## regular Si–O bond near the SiO2/4H-SiC interface on the polar faces, model 3, 0.2 Å into the amorphous SiO2 from interface 1, the Si face, (0001), of 4H-SiC against SiO2, total charge 0, reaction: Si-O + H2O → Si-OH + H-O
HISS results
remark: one path at one site in one model; an end point may not be fully relaxed; not checked against measurements
energy of reaction (final minus initial state): -0.23 eV